DFT (r2SCAN) gives nitrogen incorporated in place of oxygen in an amorphous In-Ga-O network (In-to-Ga ratio of 1 to 5) (at an O site originally bonded to Ga at 1.84 Å, Ga at 1.90 Å, Ga at 1.98 Å, Fermi level at the conduction band minimum, against ½N2 and ½O2) (remark: a learned potential made the glass; not checked against measurements, and a related check on crystals missed; one site in one model; includes a lasting rearrangement of the glass) a formation energy in charge state -1 of 3.65 eV. r2SCAN with semicore states predicts that an In atom (bonded to 5 O at 2.08 to 2.28 Å) in InGaZnO4 quenched into the amorphous state at 3 K ps⁻¹ (defect-free, quenched sample 8) (remark: such values missed their lab check, which had only other elements; a learned potential made the glass) has a nuclear quadrupole interaction constant C_Q(¹¹⁵In) of -149 MHz. rev-vdW-DF2 predicts that the reaction CC(O)CHCO* → OCCHCO* + C* on Co(0001) has a dTS(C–C) of the breaking bond of 1.92 Å, an absolute value of the transition-state imaginary frequency, frozen slab of 438 1/cm, a net Bader charge of the adsorbate at the transition state of -1.62 e and a ZPE difference between transition state and initial state of -0.07 eV. RPBE on rescaled rev-vdW-DF2 geometries gives inward diffusion of N at the Si-terminated C54-TiSi2(111) surface (axes a < b < c, the most weakly bound atom of an adsorbed layer of 4.4 N atoms/nm² (3 per cell), with the others left on the surface, from its most stable site on the surface to that up to 2.15 Å deep) (remark: not checked against measurements; the clean surface is partly reconstructed) an Ea (overall, without ZPE) of 1.50 eV.